First-principles data

crystal; symmetry; case; method; remark; energy of formation [eV]
silicon carbide (SiC); I-4m2, no. 119; Va(C)^{×} defect, (001) biaxial strain ε = -1.2%, 32-atom cell, Si-rich limit; r2SCAN; doubtful: it includes the strain energy of another functional's geometry; 4.0
AuAlSb4O12; P2/m, no. 10; Va(Sb)^{×} defect (site 1 of 2), 36-atom cell, μi = μi(pure element); PET-OMAD-S (machine-learned potential); -; 5.0
TaMoCo6; P4/mmm, no. 123; Va(Co)^{×} defect (next to 8 Co and 4 Mo), 32-atom cell, μi = μi(pure element); PBE; -; 2.1
MoPt; P-6m2, no. 187; Pt(Mo)^{×} defect, (0001) biaxial strain ε = -1%, 36-atom cell, Pt-rich limit; PBEsol; -; -0.5
TiWTa4Al18; Cmmm, no. 65; Va(Al)^{×} defect (next to 8 Al and 4 Ta), 48-atom cell, μi = μi(pure element); PBEsol; -; 2.4
Sn2GeSTe2; P3m1; neutral Sn vacancy (3-fold site), 24-atom cell, from the pure elements; PBE; -; 0.7
GaAlP2; P3m1; neutral Al vacancy (site 3 of 3), 36-atom cell, from the pure elements; PBEsol; -; 4.9
ordered GeS0.5Te0.5; Pm, no. 6; Va(Te)^{×} defect, 32-atom cell, μi = μi(pure element); PBEsol; -; 1.5